Computed values

alpha-SnS (Pnma)
functional: r²SCAN + SOC
remark: The undoped crystal's own electrons and holes change the coefficient by 10 μV/K or more up to 10¹⁸ per cm³ at 600 K and up to 10¹⁹ at 900 K, and the second set's often at heavier doping and lower temperature too. Those values hang on the gap, and on giving electrons and holes the same relaxation time. r2SCAN usually makes a gap too narrow. HSE06 gives these bands a gap of 0.66 eV
undoped conductivity σ along lattice vector c divided by scattering time τ at room temperature: 0.00014 ×10¹⁸ per Ω m s
undoped conductivity σ along lattice vector c divided by scattering time τ at 600 K: 0.036 ×10¹⁸ per Ω m s
undoped conductivity σ along lattice vector c divided by scattering time τ at 900 K: 0.29 ×10¹⁸ per Ω m s

Au2O7Se2 (Pba2)
functional: r²SCAN + SOC
remark: The undoped crystal's own electrons and holes change the coefficient by 10 μV/K or more up to 10¹⁸ per cm³ at 900 K, and the second set's often at heavier doping and lower temperature too. Those values hang on the gap, and on giving electrons and holes the same relaxation time. r2SCAN usually makes a gap too narrow. HSE06 gives these bands a gap of 3.03 eV; The holes are so heavy that they may hop rather than move in bands, which the calculation assumes
σ_a/τ (undoped, 900 K): 0.00028 ×10¹⁸ per Ω m s
intrinsic electrical conductivity in the b direction divided by the relaxation time at 900 K: 0.00057 ×10¹⁸ per Ω m s
undoped conductivity σ along lattice vector c divided by scattering time τ at 900 K: 0.00015 ×10¹⁸ per Ω m s

MgSiAsP (Cc), at 300 K
functional: r2SCAN
phonon frequency at 50% of cumulative κ_lat (grain size 100 nm): 83 1/cm
phonon frequency at 90% of cumulative κ_lat (grain size 100 nm): 178 1/cm

Ga2GeTe (I-42d), holes
functional: r²SCAN + SOC
remark: The undoped crystal's own electrons and holes change the coefficient by 10 μV/K or more up to 10¹⁸ per cm³ at 900 K, and the second set's often at heavier doping and lower temperature too. Those values hang on the gap, and on giving electrons and holes the same relaxation time. r2SCAN usually makes a gap too narrow. HSE06 gives these bands a gap of 1.00 eV
Seebeck coefficient at 900 K and a carrier concentration of 1e+18 cm⁻³: 226 μV/K
Seebeck coefficient at 900 K and a carrier concentration of 1e+19 cm⁻³: 394 μV/K
Seebeck coefficient at 900 K and a carrier concentration of 1e+20 cm⁻³: 220 μV/K
Seebeck coefficient at 900 K and a carrier concentration of 1e+21 cm⁻³: 95 μV/K